[r2SCAN] Ba6AuAs (space group P-31c): closest Ba–As contact distance = 3.26 Å, closest Ba–Au contact distance = 3.31 Å
[r2SCAN] ordered Ta0.8Nb0.2 (space group #87): Ta 5d partial density of states at the Fermi level per eV per Ta atom = 1.10, Nb 4d partial density of states at the Fermi level per eV per Nb atom = 1.08
[r2SCAN] Ca2Rh5ZnB2 (space group P4/mbm): plasma frequency ωp = 4.17 eV, RMS Fermi velocity = 5.36 ×10⁵ m/s, ρ0 × λ = 15.8 ×10⁻¹⁶ Ω m², lowest Drude plasma frequency = 3.03 eV, largest intraband plasma frequency = 5.82 eV, ρ0λ along the best axis = 8.25 ×10⁻¹⁶ Ω m²
[r2SCAN+rVV10] C8H8N2Br2 (space group #12): formation energy relative to the convex hull = 378 meV/atom, E_coh per atom = 4.63 eV per atom, mass density = 2.08 g/cc